Calculated properties

crystal; system; functional; remark; C 1s core-level shift relative to C bonded to 3 H and one N in gas-phase Hf(NEtMe)4 [eV]
hydroxylated α-cristobalite SiO₂(101) (single silanols, 4.9 OH/nm²); "C atom (in C10H25HfN2O; bonded to 3 H and N; C-N 1.45 Å) of the adsorbed product of the step O-Hf(NEtMe)3* + tBuOH → O-Hf(NEtMe)2(OtBu)* + HNEtMe (earlier: Hf(NEtMe)4 binds at O-H and loses NEtMe as HNEtMe), coverage 0.61 per nm²"; PBEsol ΔSCF on r2SCAN+rVV10 geometries; "not checked against measurements; the product may have lower forms"; 0.18